Calculated properties

At the CCSD(T)//ωB97X-D3(BJ) level, the gas-phase dissociative ionization e⁻ + Si(OMe)2(OiPr) → Si(OMe)2⁺ + OiPr + 2 e⁻ (remark: not checked against measurements) shows a thermodynamic energy threshold E_thr at 0 K of 11.53 eV.